Within PET-OMat-S (machine-learned potential), a neutral Pt-on-Mn antisite defect in MnPt<sub>4</sub>Pd<sub>3</sub> (space group I4/mmm) (32-atom cell, chemical potentials of the pure elements) is found to have a defect formation enthalpy ΔH<sub>f</sub> of 1.20 eV. Within OFR2, L12 Ni<sub>3</sub>Ge (space group Pm-3m) is found to have a density of electronic states g(E) within roughly 0.4 eV on either side of the Fermi level of 0.674 states/eV per atom.